Crystal & Case & Method & Remark & Hf 4f7/2 XPS binding energy referred to the vacuum level of the surface before adsorption and calibrated to a single measured peak [eV] \\
\hline
hydroxylated monoclinic HfO2(-111), with 2.3 terminal OH and 2.3 bridging OH per nm² & surface Hf atom (bonded to 6 O, and to N of the adsorbate; 1.7 Å below the adsorbate-free surface's top heavy atom) beside the adsorbed product of the step O-Hf(NEtMe)3* + H2O → O-Hf(NEtMe)2(OH)* + HNEtMe (earlier: Hf(NEtMe)4 binds at O-H and loses NEtMe as HNEtMe), coverage 0.76 per nm² & r2SCAN ΔSCF on r2SCAN+rVV10 geometries & its lab check passed, but had no case like this; its calibration, in a metal, may not carry over; the product may have lower forms; less sure for a transition metal in a compound & 21.40 \\